Simulation summary

According to rev-vdW-DF2//r2SCAN+rVV10, the reaction O-H* + TaCl5 → O-TaCl4* + HCl (first ligand exchange) on hydroxylated α-Al$_2$O$_3$ substrate, (0001) face, bridging OH site density 15.3 nm⁻² (surface supercell of 1.37 nm²) (remark: r2SCAN+rVV10 missed its lab check on barriers; a lower path may exist) has a barrier height with respect to an intermediate of 0.81 eV, an E$_{TS}$ − E(separated reactants) of -0.75 eV, a reverse barrier relative to an intermediate state of 0.63 eV and an overall energy barrier including desorption (largest rise from any state to a later one) of 0.89 eV.

According to rev-vdW-DF2, outward H diffusion at Ir(111) (1.7 H atoms/nm², from the lowest-energy site at a depth of 2.15–4.3 Å to the lowest-energy site within 2.15 Å below the surface) has an overall electronic energy barrier (w/o ZPVE) of 0.46 eV, a zero-point energy (ZPE) contribution to the activation barrier of 0.09 eV and an attempt frequency at 300 °C of 6.3e+12 s⁻¹.

At the ωB97M-V//ωB97X-D3(BJ) level, gaseous Ta(NEt2)2 (name: bis(diethylamido)tantalum) (remark: a ground state's spin is unsure; spin-contaminated) shows a change in cation energy upon geometry optimization from the neutral structure (cation rearranges) of -0.26 eV.

According to ωB97M-V//ωB97X-D3(BJ), gaseous SbMe⁻ (anion of: methylantimony) has a ground-state spin multiplicity (2S + 1) of 2.

At the r2SCAN-D4//ωB97X-D3(BJ) level, the gas-phase dissociative electron attachment e⁻ + GaH3(NH3) → GaH2(NH3) + H⁻ (remark: not checked against measurements) shows a minimum energy thermochemically required for the reaction at 0 K of 2.76 eV.

According to r²SCAN, a B interstitial defect in rock-salt TaC (at the global minimum of its migration energy profile) (remark: a rival form or path lies close; not checked against measurements) has a V$_{rel}$ of 7.6 Å^3.

At the ωB97M-V/SMD//B3LYP-D4 with 12 explicit outer waters level, the aqueous-phase ligand substitution step [Co(C$_3$H$_4$N$_2$)(H$_2$O)$_5$]²⁺ + C$_3$H$_4$N$_2$ ⇄ [Co(C$_3$H$_4$N$_2$)$_2$(H$_2$O)$_4$]²⁺ + H$_2$O (ligand, in any protonation state: pyrazole) (remark: this method missed its lab check; the method's mean absolute error on like measurements is 1.8 log units) shows a log10 of the stability constant at 25 °C of 4.3 and a standard reaction free energy ΔG° at 25 °C of -24.4 kJ/mol.

At the r2SCAN with semicore states level, an O atom (bonded to 4 In at 2.11 to 2.30 Å) (the higher in coupling of 2 such) in amorphous In$_2$O$_3$ (quenched structure 3, no defects) (remark: such values missed their lab check; a learned potential made the glass) shows a C_Q(¹⁷O) of 2.27 MHz.

According to r2SCAN+rVV10//rev-vdW-DF2, H$_2$ on Ru(0001) at an initial Cp coverage of 1.3 nm⁻² (A = 1.59 nm²) (remark: the same calculation in rev-vdW-DF2 missed its lab check on clean surfaces; it may split as it lands; the clean surface's cell may differ in width) has an adsorption energy relative to that on the clean surface (positive = destabilized) of 0.04 eV.

According to harmonic transition-state theory on r2SCAN+rVV10//rev-vdW-DF2, the reaction Al(CH3)I2* → Al(CH3)I* + I* on Al-terminated Al3Ti(110) (remark: the same calculation in rev-vdW-DF2 missed its lab check on barriers) has a log10 of the forward rate constant in s⁻¹ at 200 °C of 11.9, a log10 of the forward rate constant in s⁻¹ at 300 °C of 12.0, a log10 of the forward rate constant in s⁻¹ at 400 °C of 12.0, a log₁₀(k_−1/s⁻¹), reverse step, per site with θ = 1 for each reacting adsorbate, T = 300 °C of 11.9 and a log10 of the reaction probability per gas-surface collision at 300 °C of 0.0.

According to HSE06-D3(BJ)//r2SCAN+rVV10 with a ωB97M-V cluster correction, the etch step (*Ge)(*GeH)2GeH + NH3(g) → (*Ge)(*GeH)GeH(NH2) + *GeH2 (NH3 breaking the Ge-Ge chain bond) on Ge(110), with one H on each top Ge atom (1.36 nm² cell) (remark: r2SCAN+rVV10 missed its lab check on barriers) has an activation barrier relative to the adsorbed reactants of 2.05 eV, an energy of the transition state with respect to the infinitely separated reactants of 1.88 eV, a reverse barrier height of 0.72 eV and an overall reaction barrier, taken as the greatest climb from any state to one after it of 2.05 eV.

According to PBEsol + Boltzmann transport, atomically smooth, adsorbate-free Hf-terminated HfAl(010) with the CrB structure (slab cut with (Al) as the second layer, 1.00 Å beneath the top one, primitive surface mesh) (remark: the same calculation in r2SCAN missed its lab check on pure metals) has a complement of the specularity parameter, 1 - p (0 for specular scattering) of 0.083, a surface-scattering contribution to the resistivity–thickness product per surface, thick-film limit, averaged over current directions of 1.62 μΩ cm nm, a (ρ − ρ$_{bulk}$)·d per surface of a thick film, current parallel to [100] of 0.40 μΩ cm nm, a (ρ − ρ$_{bulk}$)·d per surface of a thick film, current parallel to [001] of 2.83 μΩ cm nm, an unrelaxed 1 − p, with p the Fuchs specularity parameter (0 for specular reflection) of 0.059 and a slope of film resistivity versus inverse thickness per surface, thick-film limit, if surface scattering were fully diffuse of 19.50 μΩ cm nm.

According to r²SCAN, S segregated to the coincidence interface between Cu(001) and TiN(001) (substitutional at the Cu site under greatest compression, 0.83 nm² per solute, 13:9 supercell matching, rotation 33.7°, in-plane strain in TiN of 1.5% and 1.5%) (remark: not checked against measurements; an idealized interface, with no sites tried inside the TiN) has an E$_{seg}$ vs. substitutional solute in bulk Cu (E$_{seg}$ < 0: segregation favored) of -0.52 eV.

According to ωB97M-V/SMD//B3LYP-D4 with no outer waters, aqueous [Au(CH4N2S)2]⁺ (linear, singlet, ligand bound by 2 S; ligand, in any protonation state: thiourea) has an intrinsic atomic orbital (IAO) charge of the Au atom of 0.35 e, a mean intrinsic atomic orbital charge per thiourea ligand of 0.33 e and an IAO partial charge of the most positively charged hydrogen atom of 0.363 e.

According to a collision-limit estimate on r2SCAN-D4//PBE0-D3(BJ), the gas-phase reaction Hf(iPr)(OMe)3 → Hf(OMe)3 + iPr (remark: not checked against measurements) has an upper limit of log10 k∞ (k∞ in s⁻¹) at 200 °C of -6.7, an upper limit of log10 k∞ (k∞ in s⁻¹) at 300 °C of -1.8 and an upper limit of log10 k∞ (k∞ in s⁻¹) at 400 °C of 1.6.

At the r2SCAN+rVV10 level, a shorted capacitor of polar (Pca21) ZrO2 (111) between Si-ended NiSi2(111) electrodes (6 cation planes thick, fluorite-type NiSi2 strained to fit the film, abrupt single-domain model, polarization counted from cubic fluorite, at the interface that the polarization points toward) (remark: not checked against measurements; the electrode is strained by up to 5.6%) shows a number of contacts from film O to electrode Si, normalized by interface area of 4.4 per nm², a length of the shortest contact between oxygen in the film and silicon in the electrode of 1.69 Å, a ⟨d⟩ of O(film)–Si(electrode) contacts of 1.73 Å, a number of contacts from film Zr to electrode Si, normalized by interface area of 19.7 per nm², a length of the shortest contact between zirconium in the film and silicon in the electrode of 2.89 Å and a ⟨d⟩ of Zr(film)–Si(electrode) contacts of 3.16 Å.

At the ωB97M-V//ωB97X-D3(BJ) level, the breakup of the free negative ion W(PF$_3$)⁻ into separated W and PF$_3$⁻ fragments (remark: not checked against measurements; includes a large, rough spin-orbit shift; a ground state's spin is unsure) shows an energy of dissociation at 0 K of 2.73 eV.

At the r2SCAN on HSE06 geometries level, N on the O site in hafnon (HfSiO$_4$) (charge +2, spin 1/2, about C1 symmetry, nucleus: N with 1 O at 1.41 Å, 1 Si at 1.84 Å and 1 Hf at 2.19 Å, part of the defect and with the most spin) (remark: a lower, rearranged state exists; in a test radical the isotropic part was over 25% off the all-electron value) shows an isotropic part of the nitrogen-14 hyperfine tensor of 63.8 MHz and a ¹⁴N anisotropic hyperfine constant b (A∥ = a + 2b) of 42.3 MHz.

According to HSE06, interstitial O in a stack of amorphous Al2O3 between Mo(110) electrodes with 6.2 more O per nm² (3.5 Å from the electrode's outer plane at interface 1, in the amorphous Al2O3, 8.9×10¹³ per cm²) (remark: one site in one model; the defect moves or rebonds away from this site) has a Bader electrons gained by the electrode from the defect of -1.02, a shortest interatomic distance from the O atom to a bonded neighbor, Al of 1.75 Å and a Q$_{Bader}$(O) of -1.71 e.

At the RPBE ΔSCF on r2SCAN+rVV10 geometries level, an N atom (bonded to H and 2 Si) of intact adsorbed SiMe3(NHSiMe3) on bare TiSi$_2$ (001) substrate (C54 phase) (at a coverage of 0.64/nm²) (remark: its lab check passed, but had no case like this; the thin slab distorts; the surface is metastable, as it has a lower form; a bond of the surface opens; the hole is probably overscreened in this small cell) shows a N 1s binding energy (referenced to the Fermi level, calibrated to one measured line) of 398.76 eV.

According to r2SCAN with HSE06 band edges, P on the F site in cubic CaF$_2$ has a lowest stable charge state of -2 e.

According to r²SCAN, an O vacancy near the interface in HfO$_2$/SiO$_2$/Si(001) (4.5 Å into the amorphous HfO2 from interface 2, the first interface of SiO2 with HfO2, total charge +1, reaction: H in the O vacancy → the vacancy + H on a nearby anion) (remark: one path at one site in one model; only H's modes are counted; not checked against measurements) has a change in forward barrier height due to zero-point energy, for hydrogen of -0.082 eV, a ZPE correction to E$_a$,fwd with D in place of H of -0.058 eV, a zero-point contribution to the barrier of the back reaction with hydrogen of -0.153 eV, a ΔE$_{ZPE}$,rev (D) of -0.109 eV, a ZPE(final state) − ZPE(initial state), H isotope of 0.072 eV and a ΔZPE of reaction for D of 0.051 eV.

According to HSE06 on r2SCAN+rVV10 geometries, layered hexagonal phase of AlN with a lutetium cation fraction of 8.33%, constrained to stay flat (fully relaxed Al$_{44}$Lu$_4$N$_{48}$ supercell, one special quasi-random structure) (remark: not checked against measurements) has a ΔE$_v$ relative to wurtzite (anion alignment) of 1.18 eV and a conduction band minimum relative to that of the wurtzite phase, anion-aligned of 0.22 eV.

At the HSE06+rVV10 on r2SCAN+rVV10 geometries level, one Ru atom on free-standing monolayer 1H-WS2 with two neighbouring S vacancies in the upper face (remark: the same calculation in r2SCAN+rVV10 missed its lab check) shows an E$_{sheet}$ + E$_{free}$ atom − E$_{sheet}$+atom at the most stable site of 4.85 eV, an energy of the transition state for crossing the sheet, with the free atom as zero of -1.18 eV, a lowest-energy-site energy with respect to an adatom on the pristine monolayer of -2.62 eV and an energy of the penetration transition state referenced to the adatom on the pristine sheet of 1.04 eV.